First-principles data

[PBEsol on HSE06 geometries] tetragonal HfSiO₄ (I4₁/amd, tetragonal), pair made of N incorporated on the O sublattice and N incorporated on the O sublattice (N_O–N_O), charge -1, spin 1/2, about C1 symmetry, nucleus: Hf with 7 O at 2.10 to 2.34 Å and 1 N at 2.19 Å, 4.74 Å from the atom with the most spin (remark: this charge is never the stable one; the isotropic part lacks core polarization): isotropic ¹⁷⁷Hf hyperfine coupling a = 18.7 MHz, axial ¹⁷⁷Hf hyperfine coupling b (A∥ = a + 2b) = 2.56 MHz